DFT results

| crystal | space group | functional | result |
|---|---|---|---|
| TiNb2Si2 | P4/mbm | DFT-r2SCAN | ε_2^inter(0.5 eV) 54; ε_2^inter(0.75 eV) 47; ε_2^inter(1 eV) 42; ε_2^inter(1.25 eV) 39; ε_2^inter(1.5 eV) 30; ε_2^inter(2 eV) 21 |
| orthorhombic Mg5Rh3 | Cmmm | DFT-r2SCAN | ε_2^inter(0.5 eV) 78; ε_2^inter(0.75 eV) 68; ε_2^inter(1 eV) 44; ε_2^inter(1.25 eV) 30; ε_2^inter(1.5 eV) 24; ε_2^inter(2 eV) 16 |
| monoclinic Ni2PdSe6 | C2/m | r²SCAN+rVV10 | ε_2^inter(0.5 eV) 50; ε_2^inter(0.75 eV) 43; ε_2^inter(1 eV) 38; ε_2^inter(1.25 eV) 36; ε_2^inter(1.5 eV) 32; ε_2^inter(2 eV) 24 |
| cubic CuPt2Se4 | Fd-3m | DFT-r2SCAN | ε_2^inter(3 eV) 8.4; ε_2^inter(5 eV) 6.6 |